DFT results

crystal, symmetry, system, method, remark, ionization potential (IP) [eV], experimental value
cubic Ca2OsH6, "Fm-3m, No. 225", "(111) surface plane, thickness t = 4.1 Å", r²SCAN, -, 3.8, -
diamond-cubic Ge, Fd-3m, "(001) surface, 4.3 Å film, hydrogen-capped", r²SCAN, -, 5.6, -
Sb2Se2Te, R-3m, "sheet, 1 layer", r2SCAN+D4, -, 5.6, -
β-InSe, "P63/mmc, No. 194", "nanosheet, number of layers: 3", PBE+D3(BJ), -, 5.5, -
BeZnS2, R3m, "(11-20) surface, 3.6 Å film", PBEsol, -, 6.5, -
InSbSe3, R3m, "sheet, 2 layers", LDA, doubtful, 5.9, -
r-BN, -, "nanosheet, 1L", PBEsol, -, 5.9, -
AlTaO4, Pbcn, "(010) surface, 11.3 Å film", HSE06@PBE, -, 8.4, -
In2GaSb3Te9, -, nanosheet, rSCAN, doubtful, 5.3, -
tetragonal HfO2, "P42/nmc, No. 137", "(100) surface plane, thickness t = 7.1 Å", PBE, -, 5.7, -
rhombohedral WSeTe, "R3m, No. 160", "nanosheet, 1L", LDA, doubtful, 4.7, -
AlAs, -, "(110) surface plane, thickness t = 8.0 Å", vdW-DF, -, 5.4, AlAs (F-43m): ionisation energy 6 eV